DFT results

Li₄Zn₃ (#166), initially C2/m
functional: rMS-RPBEl
density of states within about 0.2 eV of the Fermi level: 0.334 states/eV per atom

ordered Mg₀.₂₅Hg₀.₇₅Se (#42)
functional: evGW0@r²SCAN
calculated band gap: 0.6 eV

VAu6Li (P4/mmm)
functional: DFT-PBEsol
formation energy: -0.1 eV per atom

FeCoNi4 (P21/m)
functional: PET-OMat-S (machine-learned potential)
bulk modulus: 178 GPa

HoTlSe₂ (#166)
functional: DFT-HSE06
largest spin moment on one atom: 4.006 μB

CTe₂ (#60), under biaxial strain of -1.2% in the (001) plane
functional: DFT-r2SCAN
calculated smallest direct gap: 1.116 eV

KRhS2 (R3m)
functional: DFT-r2SCAN
bulk modulus: 72 GPa

Ba₂CdB₂O₆ (#166)
functional: r²SCAN+rVV10
hole mass (harmonic mean over directions): 1.473 m_e

Zr₂Mo₂CrC₅ (#160), uniaxial [0001] strain of +2%
functional: PBEsol+DMFT
calculated band gap: 0.0 eV

Ag₇Al (#47)
functional: vdW-DF3-opt2
volume: 17 Å³ per atom

Ti₅Nb₄Al (#123)
functional: HSE12
remark: doubtful: it relaxed to a cell whose proportions differ from the given one's by over 8%
density of states within about 0.2 eV of the Fermi level: 0.789 states/eV per atom

BaInO3 (Pm-3m)
functional: MACE-MPA-0 (machine-learned potential)
volume: 16 Å³ per atom